Computed values

Task: estimate the PBEsol on r²SCAN+rVV10 geometries result for a free-standing (101) film of 3 cation layers cut from tetragonal (P42/nmc) Hf0.5Zr0.5O2 (indexed on a 3.6 × 3.6 × 5.2 Å cell, Hf and Zr in alternate planes, with 4 H2O taken up on each face per 45 Å² cell) (remark: not checked against measurements; it may have no barrier to the lower form; only metastable).
Answer: ΔE vs. bulk m-phase (P21/c) and free H2O at 0 K -56.5 meV per cation